Computed values

compound; space group; theory; theoretical least direct gap [eV]
Sn2(PO4)F; P-1, No. 2; r2SCAN+rVV10; 3.72
calcium beryllium phosphide (CaBe5P4); P2/m, No. 10; HSE06; 1.19
chalcopyrite BeSnP2; -; HSE06; 1.76
Cr3Si4O12; P1; r2SCAN+U+rVV10; 1.71